r²SCAN+rVV10 gives BrI₁₁Pb₄Sr₂ in #6 an enthalpy of formation of -1.44 eV atom⁻¹.

LDA gives the (11-20) surface of SrAgIn2 in R-3m (4.7 Å film) (remark: doubtful: it includes the strain energy of another functional's geometry) a specific surface energy of 0.80 J m⁻².

PBEsol predicts that Al₃NiTa₂(10-10) in #194 (4.4 Å slab) has a specific surface energy of 2.39 J m⁻².

HISS gives neutral N in an interstitial position (Nᵢ) in Co₂ZnZr₃ in #123 (simulation box of 24 atoms) a D(E) averaged from about 0.4 eV below to about 0.4 eV above E_F of 0.479 states/eV per atom.